LAK + Landauer transport run on asymmetric Σ23 high-angle grain boundary of bcc Mo, (5 -14 3)/(-5 -13 6), 40.5°, hosting an O interstitial, site ranked 1 of 86 from the most stable by a learned potential, 0.66 solute atoms per nm² (remark: the same calculation in r2SCAN missed its lab check on pure metals' clean boundaries) finished: specific resistance added to the clean boundary's = 0.035 fΩ m², specific resistance = 1.01 fΩ m², mean electron reflection probability (incident from the (5 -14 3) grain) = 54.6 %, mean electron reflection probability (incident from the (-5 -13 6) grain) = 53.9 %, Landauer conductance per area = 0.5365 ×10¹⁵ S/m²
LDA + Landauer transport run on CsCl-type NiAl Σ3 (112)[1-10] symmetric tilt boundary with Mn replacing Al, 1.24 solute atoms per nm² (remark: the same calculation in r2SCAN missed its lab check on pure metals' clean boundaries; what a magnetic solute adds depends strongly on the functional; may not be converged) finished: specific resistance added to the clean boundary's = 0.082 fΩ m², specific resistance = 0.356 fΩ m², mean electron reflection probability = 27.2 %, Landauer conductance per area = 0.7654 ×10¹⁵ S/m²
LAK + Landauer transport run on Zn at the symmetric Σ11 (113)[1-10] tilt GB in face-centered cubic Rh, substituting for Rh, 8.35 solute atoms per nm² (remark: the same calculation in r2SCAN missed its lab check on pure metals' clean boundaries; may not be converged) finished: specific resistance added to the clean boundary's = 0.354 fΩ m², specific resistance = 0.540 fΩ m², mean electron reflection probability = 56.3 %, Landauer conductance per area = 1.042 ×10¹⁵ S/m²
r2SCAN + Landauer transport run on Ag guest atoms at the symmetric (10-11)[1-210] tilt boundary of hcp Ru, substituting for Ru, 2.53 solute atoms per nm² (remark: this method missed its lab check on pure metals' clean boundaries; may not be converged) finished: specific resistance added to the clean boundary's = 0.183 fΩ m², specific resistance = 0.467 fΩ m², mean electron reflection probability = 43.1 %, Landauer conductance per area = 0.9229 ×10¹⁵ S/m²
r2SCAN + Landauer transport run on θ-CuAl2 (101)[010] STGB containing Mn substituted for Al, 1.08 solute atoms per nm² (remark: this method missed its lab check on pure metals' clean boundaries; a lower structure of the clean boundary exists; what a magnetic solute adds depends strongly on the functional; may not be converged) finished: specific resistance added to the clean boundary's = 0.053 fΩ m², specific resistance = 0.722 fΩ m², mean electron reflection probability = 41.3 %, Landauer conductance per area = 0.5729 ×10¹⁵ S/m²
LAK + Landauer transport run on titanium at the Σ5 [001](210) symmetrical tilt grain boundary in fcc copper, substituting for Cu, 3.5 solute atoms per nm² (remark: the same calculation in r2SCAN missed its lab check on pure metals' clean boundaries; the solute changed the boundary's structure; may not be converged) finished: specific resistance added to the clean boundary's = 0.346 fΩ m², specific resistance = 0.491 fΩ m², mean electron reflection probability = 36.2 %, Landauer conductance per area = 0.7367 ×10¹⁵ S/m²
PBEsol + Landauer transport run on asymmetric CSL boundary of fcc Ir with an O interstitial, Σ75, 52.2°, (3 -4 0)/(2 -11 10), site ranked 16 of 132 from the most stable by a learned potential, 0.9 solute atoms per nm² (remark: the same calculation in r2SCAN missed its lab check on pure metals' clean boundaries) finished: specific resistance added to the clean boundary's = 0.021 fΩ m², specific resistance = 0.593 fΩ m², mean electron reflection probability (incident from the (3 -4 0) grain) = 55.1 %, mean electron reflection probability (incident from the (2 -11 10) grain) = 54.5 %, Landauer conductance per area = 0.9238 ×10¹⁵ S/m²
r2SCAN + Landauer transport run on Rh substituting for Al at the asymmetric 52.2° grain boundary (3 -4 0)/(2 -11 10) (Σ75) in CsCl-type RhAl, lowest arrangement found, 1.5 antisite atoms per nm² (remark: this method missed its lab check on pure metals' clean boundaries; includes any change in the boundary's own structure) finished: specific resistance added to the clean boundary's = -0.98 fΩ m²
r2SCAN + Landauer transport run on RuAl (CsCl prototype) with Al replaced by Si at the Σ5 [001](310) STGB, 1.18 solute atoms per nm² (remark: this method missed its lab check on pure metals' clean boundaries; may not be converged) finished: specific resistance added to the clean boundary's = 0.080 fΩ m², specific resistance = 2.47 fΩ m², mean electron reflection probability = 76.3 %, Landauer conductance per area = 0.3093 ×10¹⁵ S/m²
r2SCAN + Landauer transport run on MoSi2 (C11b structure) with Mo replaced by Zn at the (112)[1-10] STGB, 4.89 solute atoms per nm² (remark: this method missed its lab check on pure metals' clean boundaries; the solute changed the boundary's structure; the functionals differ widely on the added resistance; may not be converged; sensitive to the cell, as the crystal has few channels) finished: specific resistance added to the clean boundary's = -3.9 fΩ m², specific resistance = 10.9 fΩ m², mean electron reflection probability = 58.7 %, Landauer conductance per area = 0.05380 ×10¹⁵ S/m²
r2SCAN + Landauer transport run on C at the Σ3 (111)[1-10] STGB of W (bcc), interstitial, 5.75 solute atoms per nm² (remark: this method missed its lab check on pure metals' clean boundaries; the functionals differ widely on the added resistance; may not be converged) finished: specific resistance added to the clean boundary's = 0.53 fΩ m², specific resistance = 2.00 fΩ m², mean electron reflection probability = 62.8 %, Landauer conductance per area = 0.3134 ×10¹⁵ S/m²
LAK + Landauer transport run on interstitial O at the asymmetric 104° grain boundary (2 -3 5)/(-1 0 -1) in MnP-type NiSi, site ranked 1 of 156 from the most stable by a learned potential, 0.79 solute atoms per nm² (remark: the same calculation in r2SCAN missed its lab check on pure metals' clean boundaries; may depend on the cell's size; may not be converged) finished: specific resistance added to the clean boundary's = 0 fΩ m², specific resistance = 2.01 fΩ m², mean electron reflection probability (incident from the (2 -3 5) grain) = 52.8 %, mean electron reflection probability (incident from the (-1 0 -1) grain) = 56.1 %, Landauer conductance per area = 0.2710 ×10¹⁵ S/m²
LAK + Landauer transport run on Mo substituting for Sc at the Σ5 (210)[001] symmetric tilt grain boundary in L12 Al3Sc, 0.89 solute atoms per nm² (remark: the same calculation in r2SCAN missed its lab check on pure metals' clean boundaries; may not be converged) finished: specific resistance added to the clean boundary's = 0.11 fΩ m², specific resistance = 1.67 fΩ m², mean electron reflection probability = 49.0 %, Landauer conductance per area = 0.2930 ×10¹⁵ S/m²
PBEsol + Landauer transport run on Mo substituting for Si at the Σ11 (113)[1-10] symmetric tilt grain boundary in fluorite CoSi2, 2.13 solute atoms per nm² (remark: the same calculation in r2SCAN missed its lab check on pure metals' clean boundaries; may not be converged) finished: specific resistance added to the clean boundary's = 2.03 fΩ m², specific resistance = 3.90 fΩ m², mean electron reflection probability = 76.0 %, Landauer conductance per area = 0.1947 ×10¹⁵ S/m²